HSE06+D3 gives Bi2OTe2 (P4/nmm, tetragonal) a formation energy of -0.47 eV/atom. DFT (r2SCAN) gives Zr5As2Te4 (C2/m, monoclinic) a density of 6.71 g/cm³, an energy above competing phases of 1 meV/atom, a cohesive energy of 5.11 eV/atom and a states at Fermi level of 0.57 per eV per atom. r²SCAN+rVV10 gives the Sc2I3 (100) surface (C2/m, monoclinic) (remark: about 0.6 eV more on a face of like energy) a semilocal electron affinity of 3.77 eV and a semilocal ionisation energy of 4.27 eV. DFT (r2SCAN) gives rock-salt CaO a density of 3.39 g/cm³, an energy above competing phases of -968 meV/atom and a cohesive energy of 5.68 eV/atom. Experiment gives it a density of 3.34 g/cm³ (cubic, 298 K) and a cohesive energy of 1062.5 kJ/mol (298 K, enthalpy of atomisation at 298.15 K). r²SCAN+rVV10 predicts that Ni3Mg2P (R-3m, rhombohedral) has a formation energy of -0.48 eV/atom. DFT-LDA predicts that V in dilute solid solution in CsCl-type RhY has a heat of solution of V of 1.31 eV, a heat of solution of V at saturation of 1.56 eV, a change of volume by one atom of V of -10.1 Å³ and a binding energy of V with a vacancy of 0.03 eV. optB86b-vdW predicts that TiMgN2 (R-3m, rhombohedral) has a formation energy of -1.53 eV/atom. the study of adsorption in HSE06 (starting from r²SCAN's structures) gives the (100) surface of Ag2NiF4 (P21/c) an adsorption energy of H2O by HSE06 of -0.55 eV. DFT (r2SCAN) gives Zn12Na (I4/mmm, tetragonal) a formation energy of -0.03 eV/atom. DFT (r2SCAN) predicts that Pt3NiSi4 (P21/m, monoclinic) has a formation energy of -0.63 eV/atom. DFT (r2SCAN) predicts that Heusler AlMnRh2 has a volume of 13.6 Å³/atom. the study of adsorption in HSE06 (starting from r²SCAN+rVV10's structures) predicts that the AlCdSbSe (11-20) surface (R3m, rhombohedral) has an adsorption energy of O by HSE06 of -0.11 eV, an adsorption energy of S by HSE06 of -0.31 eV and an adsorption energy of O less that of S by HSE06 of 0.20 eV.